Simulation summary

1. P42/nmc tetragonal HfO₂, Ba on 3.12% of cation sites, compensating O vacancies on 1.56% of O sites, clamped to the polar phase's (001) plane at -1% biaxial strain, in its own lowest orientation, one quasi-random Hf31BaO63 cell: DFT-LDA (remark: the same calculation in r2SCAN+rVV10 missed its lab check; the tetragonal cell is distorted, and is tetragonal only on average) ΔE vs. polar Pca21 film 55.8 meV per formula unit
2. Pca2₁ Hf₀.₅Zr₀.₅O₂ with 6.25% Ce on the cation sites, clamped to the polar phase's (001) plane at -3% biaxial strain, in its own lowest orientation, one quasi-random Hf15Zr15Ce2O64 cell: HSE06 on r2SCAN+rVV10 geometries (remark: not checked against measurements) ΔE vs. polar Pca21 film -64.6 meV per formula unit
3. antipolar Pbca-ZrO₂ with 6.25% of the host cations replaced by aluminum and 1.56% of the oxygen sites left vacant to compensate, clamped to the polar phase's (111) plane at +1% biaxial strain, in its own lowest orientation, one quasi-random Zr30Al2O63 cell: DFT-LDA (remark: not checked against measurements) ΔE vs. polar Pca21 film 17.9 meV per formula unit
4. m-phase ZrO₂ (P21/c) with a germanium content of 6.25% of all cations, clamped to the polar phase's (111) plane at +2% biaxial strain, in its own lowest orientation, one quasi-random Zr30Ge2O64 cell: HSE06 on r2SCAN+rVV10 geometries (remark: not checked against measurements; the polar phase is strongly distorted) ΔE vs. polar Pca21 film 7.1 meV per formula unit
5. tetragonal (P42/nmc) ZrO2, clamped to the polar phase's (111) plane at +2% biaxial strain, in its own lowest orientation: DFT-LDA (remark: the same calculation in r2SCAN+rVV10 missed its lab check) ΔE vs. polar Pca21 film 10.3 meV per formula unit
6. polar orthorhombic (Pca21) HfO₂, clamped to the polar phase's (011) plane at -1% biaxial strain, in its own lowest orientation: r2SCAN meta-GGA (remark: not checked against measurements) ΔE vs. polar Pca21 film 0.0 meV per formula unit
7. ZrO₂ with the monoclinic P21/c structure, Sc acceptors on 6.25% of the cation sublattice, O-site vacancies (1.56%) providing charge compensation, clamped to the polar phase's (001) plane at -2% biaxial strain, in its own lowest orientation, one quasi-random Zr30Sc2O63 cell: HSE06 on r2SCAN+rVV10 geometries (remark: not checked against measurements) ΔE vs. polar Pca21 film -47.4 meV per formula unit
8. polar Pca2₁ HfO₂ containing Al on 6.25% of cation sites together with compensating O-site vacancies on 1.56% of O sites, clamped to the polar phase's (111) plane at -1% biaxial strain, in its own lowest orientation, one quasi-random Hf30Al2O63 cell: r2SCAN+rVV10 (remark: not checked against measurements) ΔE vs. polar Pca21 film 0.0 meV per formula unit
9. polar orthorhombic (Pca21) Hf0.5Zr0.5O2 with Ti on 6.25% of the cation sites, clamped to the polar phase's (001) plane at +2% biaxial strain, in its own lowest orientation, one quasi-random Hf15Zr15Ti2O64 cell: r2SCAN meta-GGA (remark: not checked against measurements) ΔE vs. polar Pca21 film -12.6 meV per formula unit
10. antipolar Pbca-ZrO₂ with 3.12% of the host cations replaced by magnesium and 1.56% of the oxygen sites left vacant to compensate, clamped to the polar phase's (001) plane at -3% biaxial strain, in its own lowest orientation, one quasi-random Zr31MgO63 cell: r2SCAN+rVV10 (remark: not checked against measurements) ΔE vs. polar Pca21 film -82.8 meV per formula unit
11. non-polar orthorhombic (Pbcn) HfO2 with Ti on 6.25% of the cation sites, clamped to the polar phase's (001) plane at -2% biaxial strain, in its own lowest orientation, one quasi-random Hf30Ti2O64 cell: r2SCAN+rVV10 (remark: not checked against measurements) ΔE vs. polar Pca21 film 7.7 meV per formula unit
12. polar Pca2₁ Hf₀.₅Zr₀.₅O₂ containing Gd on 6.25% of cation sites together with compensating O-site vacancies on 1.56% of O sites, clamped to the polar phase's (111) plane at -3% biaxial strain, in its own lowest orientation, one quasi-random Hf15Zr15Gd2O63 cell: r2SCAN meta-GGA (remark: not checked against measurements) ΔE vs. polar Pca21 film -1.2 meV per formula unit